DFT results

PBEsol ΔSCF on r2SCAN+rVV10 geometries run on aminated (001) surface of monoclinic HfO2 with 3.8 bridging NH2 and 3.8 bridging OH groups per nm², C atom (bonded to H and 2 C; one of 5 alike) of intact adsorbed aniline, surface coverage 0.95 nm⁻² (remark: its lab check passed, but had no case like this; the surface is metastable, as it has a lower form) finished: C 1s XPS peak position on a binding-energy scale zeroed at the adsorbate-free surface's vacuum level and calibrated with one measured line = 289.46 eV
DFT-r2SCAN run on InGaZnO4 (amorphous, quench rate = 3 K/ps), Zn atom (bonded to 4 O; 2.74 Å from the defect) at an O vacancy holding two H (charge 0; as two H on metals; the missing O was bonded to 3 Ga; nearest metals Ga at 1.6 Å, Ga at 2.1 Å, Ga at 2.8 Å, Ga at 2.9 Å and Zn at 3.3 Å) (remark: such values missed their lab check; a learned potential made the glass; includes a lasting rearrangement of the glass) finished: ⁶⁷Zn NMR quadrupolar coupling parameter C_Q = 12.2 MHz, asymmetry parameter η of the electric field gradient tensor = 0.83
ωB97M-V with measured sublimation enthalpies run on the reaction Rh(cod)Cp(g) + 1/2 CH3CH(CH3)OH(g) → Rh(s) + cod(g) + CpH(g) + 1/2 CH3C(CH3)O(g), cod: 1,5-cyclooctadiene (remark: this method missed its lab check) finished: Δ_rH(298 K) = 0.10 eV
r2SCAN+rVV10 run on SiO2(101) (α-cristobalite, single SiOH: 4.9 nm⁻²), C atom (in a molecule with no bond to the surface; bonded to 3 H and C; one of 3 alike) of intact adsorbed (3-aminopropyl)triethoxysilane, surface coverage 0.61 nm⁻² finished: length of the C–H bond = 1.09 angstrom, bond distance R(C–C) = 1.51 angstrom, height along the surface normal, measured from the adsorbate-free slab's topmost heavy atom = 1.4 angstrom